Simulation summary

1. NO2AgF4 (I4/m): r2SCAN+rVV10 density 2.56 g/cm³, cohesive energy 2.94 eV/atom
2. MoSiN2S (P3m1): r2SCAN meta-GGA density 4.71 g/cm³, cohesive energy 5.55 eV/atom
3. MgCa2N2 (Cmc21): r2SCAN meta-GGA density 2.98 g/cm³, energy above competing phases 58 meV/atom, cohesive energy 4.00 eV/atom
4. SnAgCs2Br4Cl2 (I4/mmm): r2SCAN meta-GGA density 4.45 g/cm³, energy above competing phases 27 meV/atom, cohesive energy 2.92 eV/atom, states at Fermi level 0.14 per eV per atom